CaYBiSe4 (P2/m, No. 10); r2SCAN+rVV10; 4d-projected electron count per Y site in the occupied bands: 1.7; 6s-projected electron count per Bi site in the occupied bands: 2.0; occupied Bi 6s band center relative to the valence band maximum: -9.93 eV; 6p-projected electron count per Bi site in the occupied bands: 2.3; 4p-projected electron count per Se site in the occupied bands: 4.8; occupied Se 4p band center relative to the valence band maximum: -2.27 eV
ZrFe (Pm-3m, No. 221); r²SCAN (remark: metallic, and in good metals electrons carry most of the heat); K/G: 2.18; longitudinal speed of sound: 5.11 km s⁻¹; speed of sound (transverse waves): 2.73 km s⁻¹; average sound velocity: 3.04 km s⁻¹; θD: 359 K; minimum lattice contribution to the thermal conductivity: 0.92 W/m·K
hexagonal antiperovskite Ba3BiN; r2SCAN+rVV10; DOS effective mass md* of the conduction band: 0.82 m_0; effective density of states at the conduction band edge at 300 K: 1.9e+19 cm^-3; splitting between the lowest and second-lowest conduction bands: 0.00 eV; mh*: 0.31 m_0; density of states effective mass of holes: 0.31 m_0; valence-band effective DOS at 300 K: 4.3e+18 cm^-3
Ba2LuUO6 (Fm-3m, No. 225); HSE06; calculated band gap Eg: 4.10 eV
La11Co5In (C2/m, No. 12); r²SCAN; worst-axis resistivity scaling figure of merit ρ0 × λ: 43.5 ×10⁻¹⁶ Ω m²; spin polarisation of the current: 1 %
CaAl2SiO6 (P1); r2SCAN shifted to the HSE06 gap; n(589 nm) at 23° from c: 1.69; refractive index at 589 nm for light polarized at 3° to b: 1.70; principal refractive index at 589 nm (39° from a): 1.72
ZrCuGaAl (Pmmm, No. 47); r²SCAN; Re(ε) at 633 nm: 5.6; absorptive part ε2 of the complex permittivity for 633 nm light: 15
Mg2MnHfO6 (R3); r2SCAN+U; average QTAIM charge of Mg: 1.76 e; average QTAIM charge of Mn: 2.04 e; average QTAIM charge of Hf: 2.68 e; average QTAIM charge of O: -1.37 e
Y4ZnSn3 (Pmm2, No. 25); r²SCAN; 4d-projected electron count per Y site in the occupied bands: 2.1; barycentre of the filled part of the Y 4d band referenced to the Fermi energy: -1.69 eV; 3d-projected electron count per Zn site in the occupied bands: 9.9; barycentre of the filled part of the Zn 3d band referenced to the Fermi energy: -7.09 eV; 5s-projected electron count per Sn site in the occupied bands: 1.3; barycentre of the filled part of the Sn 5s band referenced to the Fermi energy: -7.65 eV
Sr2Ag3AuIn4 (P-4m2, No. 115); r²SCAN; plasma frequency ωp: 4.97 eV; root mean square (RMS) electron velocity on the Fermi surface: 7.40 ×10⁵ m/s; resistivity–mean free path product (ρλ): 15.4 ×10⁻¹⁶ Ω m²; lowest free-carrier plasma energy: 2.71 eV; maximum Drude plasma frequency: 5.77 eV; best-axis ρλ: 11.5 ×10⁻¹⁶ Ω m²
Ag4Bi3InS8 (R-3m, No. 166); r²SCAN; volume per atom: 21.7 Å^3/atom
Cm3P2S (Immm, No. 71); r²SCAN; nearest-neighbour distance d(Cm–P): 2.84 Å; nearest-neighbour distance d(Cm–S): 2.87 Å
Ca2I3Br (P-3m1); HSE06; calculated lowest direct bandgap: 4.81 eV; calculated energy gap including spin-orbit interaction: 4.52 eV; calculated lowest direct bandgap including spin-orbit interaction: 4.52 eV
CaIr2P (I41/amd, No. 141); r²SCAN; B0: 174 GPa
calcium metaborate (Cc, No. 9); r²SCAN; 2p-projected electron count per B site in the occupied bands: 1.1; occupied B 2p band center relative to the valence band maximum: -4.97 eV; 2p-projected electron count per O site in the occupied bands: 5.0; occupied O 2p band center relative to the valence band maximum: -2.74 eV
CrCoRh2 (Pmmm, No. 47); r²SCAN; 3d-projected electron count per Cr site in the occupied bands: 4.9; barycentre of the filled part of the Cr 3d band referenced to the Fermi energy: -2.12 eV; 3d-projected electron count per Co site in the occupied bands: 7.6; barycentre of the filled part of the Co 3d band referenced to the Fermi energy: -2.91 eV; 4d-projected electron count per Rh site in the occupied bands: 8.3; barycentre of the filled part of the Rh 4d band referenced to the Fermi energy: -2.87 eV